At the DFT (LDA) level, a neutral In-on-Ga antisite in InGaSe2 (R3m) (28-atom cell) shows a computed widest gap near the Fermi level of 0.304 eV and a computed gap between filled and empty levels of 0.304 eV.
At the DFT-PBEsol level, substitutional sulfur on the bromine site (S_Br) in hexagonal RbSn2AsBr2 (P-6m2) (1 of 8 replaced) (remark: doubtful: the moment doesn't fit the electron count, so bands are partly filled on this k-mesh) shows a net spin moment of the cell of 0.649 μB and a largest spin moment on one atom of 0.046 μB.
At the DFT-PBEsol level, substitutional lead on the indium site (Pb_In) (site 1 of 3) in rhombohedral In3GaP4 (R3m) (1 of 12 replaced) shows a computed gap between filled and empty levels of 0.000 eV.
According to WC, HgPbS2 (P4/mmm) has a computed band gap of 0.00 eV.
At the MACE-MPA-0+D3(BJ) (machine-learned potential) level, triclinic SnGe2S4O2 (P1) shows a bulk modulus of 31 GPa.
According to DFT-PBEsol, a neutral missing oxygen atom (V_O) (next to 2 La and 2 Y) in monoclinic LaY2LuO6 (Pm) (supercell size: 30 atoms, reference: pure elements) has a defect formation energy of 6.63 eV.
At the SevenNet-l3i5 (machine-learned potential) level, the (001) surface of MnP-type PdSi (Pnma) (6.0 Å film) shows a surface energy of 1.18 J/m2.
At the TPSS level, cubic BeAlCo2 (Fm-3m) shows an energy of formation of -0.43 eV/atom.